MoSi2-type Ti$_{2}$Pd, (110)-plane biaxial strain: -0.75% by vdW-DF3-opt2 → electronic DOS in a window of about ±0.2 eV centered on the Fermi energy 0.623 states/eV per atom, ⟨v$_{F}$⟩ 4.141 10⁵ m/s, strain energy 1.293 meV atom⁻¹, direction-averaged in-plane stress σ$_{ip}$ (positive for tension) -1.819 GPa
Hf$_{2}$Au$_{3}$ [P4/nmm, no. 129], at the lattice parameters of Ti$_{2}$Au$_{3}$ by DFT (PBEsol) → electronic DOS in a window of about ±0.2 eV centered on the Fermi energy 0.361 states/eV per atom
V$_{5}$Pd [Cmmm, no. 65], uniaxial [001] strain of -0.75% by r2SCAN+rVV10 → electronic DOS in a window of about ±0.2 eV centered on the Fermi energy 0.838 states/eV per atom, strain energy 0.498 meV atom⁻¹, uniaxial normal stress (compression negative) -1.650 GPa
Mg$_{2}$Cu$_{3}$S$_{4}$Te [R3m, no. 160], uniaxial [0001] strain of +1.5% by DFT (r2SCAN) → electronic DOS in a window of about ±0.2 eV centered on the Fermi energy 0.628 states/eV per atom, strain energy 1.232 meV atom⁻¹, uniaxial normal stress (compression negative) 1.352 GPa
TaAg$_{2}$In [P4mm, no. 99] by hybrid DFT (HSE06) → electronic DOS in a window of about ±0.2 eV centered on the Fermi energy 0.349 states/eV per atom, ⟨v$_{F}$⟩ 6.385 10⁵ m/s
infinite-layer SrCuO$_{2}$ by LAK → electronic DOS in a window of about ±0.2 eV centered on the Fermi energy 0.174 states/eV per atom, ⟨v$_{F}$⟩ 6.893 10⁵ m/s
Ca3ZnO [Pm-3m] by hybrid DFT (HSE06) → electronic DOS in a window of about ±0.2 eV centered on the Fermi energy 0.442 states/eV per atom
Nb2TiC3 [Immm] by hybrid DFT (HSE06) → electronic DOS in a window of about ±0.2 eV centered on the Fermi energy 0.259 states/eV per atom
RhZn2Al6 [P-62m] by r2SCAN+rVV10 (remark: doubtful) → electronic DOS in a window of about ±0.2 eV centered on the Fermi energy 0.323 states/eV per atom
CuPd [P3m1, no. 156] by DFT (PBEsol) → electronic DOS in a window of about ±0.2 eV centered on the Fermi energy 0.588 states/eV per atom, ⟨v$_{F}$⟩ 5.287 10⁵ m/s, ħω_p (directional average) 6.409 eV, intraband plasma energy for polarisation parallel to the basal plane 6.882 eV, unscreened plasma frequency along c 5.339 eV, direction-averaged ρλ 7.885 10⁻¹⁶ Ω m²
NbS$_{2}$ [R$\bar{3}$m, no. 166] by DFT-LDA → electronic DOS in a window of about ±0.2 eV centered on the Fermi energy 0.546 states/eV per atom, ⟨v$_{F}$⟩ 4.729 10⁵ m/s
BaPd$_{2}$P$_{2}$ [P4/mmm, no. 123], at the lattice parameters of CaPd$_{2}$P$_{2}$ by DFT (r2SCAN) → electronic DOS in a window of about ±0.2 eV centered on the Fermi energy 0.293 states/eV per atom, ħω_p (directional average) 3.973 eV, intraband plasma energy for polarisation parallel to the basal plane 3.919 eV, unscreened plasma frequency along c 4.080 eV, direction-averaged ρλ 20.94 10⁻¹⁶ Ω m², resistivity–mean free path product in the basal plane 22.11 10⁻¹⁶ Ω m²
Ni$_{6}$GeSi$_{2}$ [P$\bar{6}$, no. 174] by HISS+SOC → electronic DOS in a window of about ±0.2 eV centered on the Fermi energy 0.203 states/eV per atom
PdAuIn$_{4}$ [P4/mmm, no. 123] by DFT (r2SCAN) → electronic DOS in a window of about ±0.2 eV centered on the Fermi energy 0.315 states/eV per atom, ħω_p (directional average) 7.576 eV, intraband plasma energy for polarisation parallel to the basal plane 7.653 eV, unscreened plasma frequency along c 7.419 eV, direction-averaged ρλ 10.79 10⁻¹⁶ Ω m², resistivity–mean free path product in the basal plane 10.60 10⁻¹⁶ Ω m²
Zr$_{2}$MgAl [Cmmm, no. 65] by DFT (PBEsol) → electronic DOS in a window of about ±0.2 eV centered on the Fermi energy 0.813 states/eV per atom, Hill shear modulus 44.63 GPa, VRH-averaged elastic modulus E 114.8 GPa, ħω_p (directional average) 3.928 eV, direction-averaged ρλ 13.71 10⁻¹⁶ Ω m², Poisson's ratio (Voigt–Reuss–Hill average) 0.287
SrZn$_{2}$PtGe [I4mm, no. 107] by DFT (r2SCAN) → electronic DOS in a window of about ±0.2 eV centered on the Fermi energy 0.350 states/eV per atom, ħω_p (directional average) 4.857 eV, intraband plasma energy for polarisation parallel to the basal plane 4.402 eV, unscreened plasma frequency along c 5.660 eV, direction-averaged ρλ 16.89 10⁻¹⁶ Ω m², resistivity–mean free path product in the basal plane 18.55 10⁻¹⁶ Ω m²